Computed values

Compound; Symmetry; Case; Theory; Remark; Result
Si substituting for Sc at the Σ11 (113)[1-10] symmetric tilt grain boundary in L12 Al3Sc; -; 1.81 solute atoms per nm²; r²SCAN + Landauer transport; "this method missed its lab check on pure metals' clean boundaries; the solute changed the boundary's structure; may not be converged"; "excess specific resistance relative to the clean boundary -0.24 fΩ m²; resistance-area product 1.50 fΩ m²; mean electron reflection probability 46.2 %; Landauer–Büttiker conductance per unit area 0.3085 ×10¹⁵ S/m²"
Lu-doped rocksalt GaN with 41.7% of the cation sites substituted; -; stress-free, one quasi-random Ga28Lu20N48 cell; PBEsol; the same calculation in r2SCAN+rVV10 missed its lab check; energy relative to the wurtzite phase 284.5 meV per formula unit
hydroxylated m-HfO₂(-111) (2.3 terminal OH and 2.3 μ-OH per nm²); -; "band of the bend of OH bonded to two Hf (mixed with the W-O stretch of O bonded to W; the highest in wavenumber of 4 such; one mode per cell) at the reacting site after the step O-H* + WF6 → O-WF5* + HF, 1.3 nm² cell"; PBEsol; "not checked against measurements; the product may have lower forms"; IIR per cell (E ⊥ surface) 0.9 km/mol
wurtzite-structured AlN(0001) thin film with hafnium (0001) top and bottom electrodes shorted together; -; 8 cation planes thick, hcp Hf strained to fit the film, single domain; PBEsol in Quantum ESPRESSO on r²SCAN+rVV10 geometries; "the same calculation in HSE06 missed its lab check; an interface reacted"; "electron Schottky barrier height with polarization pointing away from the interface 1.93 eV; n-type SBH (polarization into the interface) 2.33 eV; EF − EV at the interface that the polarisation points away from 2.29 eV; Φp (P pointing toward the interface) 1.89 eV"
B4 ZnO; -; Be substitutional on Zn, neutral, 1e20 defects/cm³, averaged over directions; r²SCAN + T-matrix and Boltzmann transport; this method missed its lab check; "kL (T = 300 K, boundary scattering length 20 nm) 9.61 W/(m K); kL (T = 300 K, boundary scattering length 100 nm) 18.0 W/(m K); kL (T = 300 K, boundary scattering length 1000 nm) 28.9 W/(m K)"
FeF(CO)₃⁻ + F dissociation channel of electron attachment to an isolated FeF₂(CO)₃ molecule; -; -; PBE0-D3(BJ)//ωB97X-D3(BJ); not checked against measurements; thermochemical threshold Eth(0 K) 1.31 eV
the aqueous cleavage of the Si-O bond of SiH3-OSiH3 (a cluster model of hydrogen silsesquioxane) by acid hydrolysis with H3O⁺; -; 3 further explicit waters, etchant at 1 mol/L, associative path; PBE0-D3(BJ)/SMD//B3LYP-D4; "this method missed its lab check; probably too high, as the hydronium must stay beside the bond"; "Δ‡G at 25 °C (greatest increase from the reactants or any preceding local minimum) 71.5 kJ/mol; log10 of the per-bond transition state theory rate in s⁻¹ at 25 °C in 1 M etchant 0.3"
clean Si(100)-p(2×2) with buckled dimers; -; "surface Si atom (bonded to 3 Si, and to Si of the adsorbate; 0.2 Å below the adsorbate-free surface's top heavy atom) beside the adsorbed product of the step SiMe3(NMe2) → SiMe3* + NMe2*, coverage 0.85 per nm²"; r²SCAN ΔSCF on r²SCAN+rVV10 geometries; "its lab check passed, but had no case like this; the product may have lower forms"; "Si 2p3/2 XPS peak position on a binding-energy scale zeroed at the adsorbate-free surface's vacuum level and calibrated with one measured line 104.17 eV; Si 2p3/2 BE shift from the substrate signal -0.07 eV; Si 2p3/2 CLS in the initial-state approximation, relative to the substrate peak -0.16 eV; final-state contribution to the Si 2p3/2 core-level shift relative to the substrate peak 0.09 eV"
organosilicate glass (SiCOH) with CH2 as a quarter of its bridges (modelled as Si32C16O48H32); -; reaction Si-O + H2 → Si-H + H-O of one molecule with one Si-O bond, at one 1.62 Å bond picked for a low product, with the attacked Si bonded to 4 O, and the leaving O to 2 Si at an angle of 162° to the bond; r²SCAN on r²SCAN+rVV10 geometries; "not checked against measurements; the glass is a bond-switching model"; E(pre-reaction complex) − E(empty glass) − E(free molecule) 0.00 eV
Mo(acetylacetonate)2 adsorbate on the Mo(321) slab; -; acac: acetylacetonate; optB88-vdW//rev-vdW-DF2; the same calculation in rev-vdW-DF2 missed its lab check; formation energy ΔEf with respect to solid molybdenum and gaseous CH₄, H₂O and H₂ 4.92 eV
free pair of neutral aluminum and argon atoms; -; lowest electronic state found, head-on collision, by centre-of-mass energy; scalar-relativistic MP2; "not checked against measurements; less sure, as one determinant describes the pair poorly"; distance of closest approach r0 at E = 3000 eV 0.2545 angstrom
hexagonal AlN; P6₃mc; primary Al recoil, wurtzite structure, bonded to 4 N, 192-atom cell at 0 K, kicked about 3° off the line of one of its bonds, towards that neighbour, 3° from pointing at a bonded neighbour, 108° from the c axis, on a line that passes 0.1 Å from the N atom 1.9 Å ahead, one trajectory after a recoil of 20.6 eV; r²SCAN molecular dynamics; -; "final N_vac(Al) 0.00; final N_vac(N) 1; residual misplaced atom count (interstitial, shifted or anti-site) 2; number of atoms that replaced another atom of the same element 0.00; final PKA distance d_final from its starting site 0.0 angstrom"
ZrSiO4; I41/amd; vacancy of Si, charge -3, spin 1/2, about Cs symmetry, nucleus: Si with 4 O at 1.62 to 1.63 Å, 3.74 Å from the atom with the most spin; DD-PBE0 on HSE06 geometries; this charge is never the stable one; spin density integrated over the atom's Voronoi cell 0.009 electrons
InGaZnO₄ (R3m) containing 1.4×10²¹ cm⁻³ of W_Ga defects (11.1% of Ga sites); -; crystal with Ga and Zn in separate layers, periodic array of neutral dopants, at the undoped r2SCAN lattice, site symmetry m, no spin-orbit coupling; LAK on r²SCAN geometries; "not checked against measurements; another form is close in energy, and other methods may prefer it"; "doping-induced valence band edge shift (aligned at the host cores) -0.061 eV; Bloch spectral weight of the VB edge 95 %; proportion of the VBM wavefunction residing on W 0.5 %; Ev(minority spin) − Ev(majority spin) 0.020 eV; shift of the conduction band minimum on doping, referenced to the host atomic cores 0.028 eV; Bloch character retained by the conduction band edge 98 %"
the C54 TiSi2(001) / 7.7 O atoms per nm² / bcc Mo(110) junction; -; listed from the bottom up, matched at 4:11 surface cells, strained by up to 2%, each crystal's close-packed rows turned from the last one's by 13°, with a the shortest axis and c the longest; RPBE; "the same calculation in r2SCAN missed its lab check; an idealized interface; the parted faces rebuild; a lower structure may exist"; W_sep at the weakest cut 1.24 J m-2
triply charged cation [Ru(C₂H₃N)(H₂O)₅]³⁺ in water; -; "octahedral, doublet, ligand bound by 1 N; ligand, in any protonation state: acetonitrile"; ωB97M-V/SMD//B3LYP-D4 with no outer waters; -; "Wiberg index of the ruthenium–nitrogen bond to the ligand 0.47; smallest Wiberg bond order among the Ru–OH2 bonds 0.31; maximum Ru–OH₂ Wiberg bond index 0.42"
gaseous GeO2⁻; -; doublet, anion of: germanium dioxide; ωB97X-D3(BJ); -; "Hirshfeld charge of the germanium atom 0.15 e; charge on each oxygen atom by Hirshfeld partitioning -0.57 e; Hirshfeld Nα − Nβ for the Ge atom 0.49; Hirshfeld spin population on each O atom 0.25"
zinc blende BP; -; Be substitutional on B, charge -1, no free-carrier scattering, 1e20 defects/cm³; PBEsol (partly with r²SCAN force constants) + T-matrix and Boltzmann transport; the same calculation in r2SCAN missed its lab check on dopants that give free carriers; "average phonon-defect scattering rate at 1.5 THz 0.018 ns⁻¹; average phonon-defect scattering rate at 2 THz 0.056 ns⁻¹; average phonon-defect scattering rate at 3 THz 0.30 ns⁻¹; average phonon-defect scattering rate at 4 THz 1.1 ns⁻¹; average phonon-defect scattering rate at 6 THz 14 ns⁻¹; average phonon-defect scattering rate at 8 THz 54 ns⁻¹"
CH₂C* dissociation into CH₂* and C* on the Si-terminated Mo₃Si(110) surface; -; -; RPBE//rev-vdW-DF2; -; activation barrier relative to the adsorbed reactant 1.85 eV
single Ni atom on freestanding 1H-MoTe₂ monolayer with one Te vacancy in the top Te layer; -; where it lands from above; r²SCAN+rVV10; -; "Bader partial charge of nickel -0.17 e; m_Hirshfeld(Ni) 0.00 μ_B; total spin magnetic moment 0 μ_B; shortest Ni–Mo distance d_min 2.48 angstrom"
cubic PdAl; P2₁3; Pd interstitial; LAK + defect scattering theory; not checked against measurements; specific residual resistivity (dilute limit) 21.1 μΩ cm per at.%
the reaction Ir(CH2CHCH2)(CO)3* + H* → Ir(CO)3* + CH3CHCH2* on Si-terminated IrSi(011) (axes b < a < c); -; -; r²SCAN+rVV10//rev-vdW-DF2; this method puts whole depositions too far uphill; ΔE of reaction with adsorbates at infinite separation -0.86 eV
the gas-phase ion-pair formation e⁻ + RuO2F → RuO2⁺ + F⁻ + e⁻; -; -; CCSD(T)//ωB97X-D3(BJ); "not checked against measurements; some of this molecule's thresholds have a large triples correction"; thermochemical threshold Eth(0 K) 10.62 eV
SiH₃Cl(ads) → SiH₃(ads) + Cl(ads) on TiSi₂(111) (C54 phase, Si termination, Si precoverage 8.8 nm⁻²); -; 1.36 nm² cell; harmonic transition-state theory on optB88-vdW//rev-vdW-DF2; the same calculation in rev-vdW-DF2 missed its lab check on clean surfaces' barriers; "log10(kf/s⁻¹) at 200 °C 4.2; log10(kf/s⁻¹) at 300 °C 5.4; log10(kf/s⁻¹) at 400 °C 6.3; log10 of the reverse reaction rate per site in s⁻¹ at unit coverages and 300 °C 2.2; log10 of the reactive sticking coefficient at 300 °C -6.3"